Computed values

When the H interstitial near the Al$_{2}$O$_{3}$/4H-SiC(0001) interface (2.5 Å into the 4H-SiC from interface 1, the Si face, (0001), of 4H-SiC against Al2O3, bonded to 1 C + 1 Si at charge +1, bonded to 3 Si at charge -1) is calculated with r²SCAN (remark: one site in one model; shallow levels aren't counted; its depth differs with its charge), the equilibrium charge state for E$_{F}$ = E$_{VBM}$ of 4H-SiC is 1 e and the equilibrium charge state at E$_{F}$ = E$_{C}$ in 4H-SiC is -1 e.
We ran HSE06 on a regular C-C bond with added O near the interface of SiO2 on the polar faces of 4H-SiC (model 4) (Si-face (0001) 4H-SiC under study at interface 1 with SiO$_{2}$, defect depth 1.1 Å in the 4H-SiC) (remark: one site in one model; shallow levels aren't counted; the passivant doesn't stay bonded at the defect; the defect moves or rebonds away from this site; includes a wider rearrangement of the stack) and found that its equilibrium charge state for E$_{F}$ = E$_{VBM}$ of 4H-SiC is 2 e and its equilibrium charge state at E$_{F}$ = E$_{C}$ in 4H-SiC is 0.00 e.